DFT results

Crystal & Symmetry & Theory & Formation energy [eV per atom] \\
\hline
Sr3Pd4Si4 & Immm & r2SCAN & -0.77 \\
Au5SiSb & #123 & r2SCAN & 0.06 \\
Sc4Ag3 & I4/mmm & r2SCAN & -0.19 \\
TaNbV2O6 & #146 & r²SCAN+U & -2.59 \\
Ca5Bi3H & P63/mcm & r²SCAN+rVV10 & -1.02 \\
Pd6In2Bi & #189 & r2SCAN & -0.39 \\
Tl2Cr2GeS6 & #12 & r2SCAN & -0.73 \\
InZr4Te8 & #166 & r²SCAN+rVV10 & -0.95 \\
NaClF6 & #12 & r²SCAN+rVV10 & -1.24 \\
Li4AgGaAl2 & P-4m2 & r2SCAN & -0.29 \\
La4NiAu3 & #25 & r2SCAN & -0.72 \\
AmMo2Si2C & P4/mmm & r2SCAN & -0.42 \\
CsSnIO6 & #149 & r2SCAN & -1.15 \\
TlCaPuBr6 & #163 & r²SCAN+rVV10 & -1.81 \\
CaMgSi2P4 & I-4 & r2SCAN & -0.61 \\
Nb4GaGe & P4/mcc & r2SCAN & -0.39 \\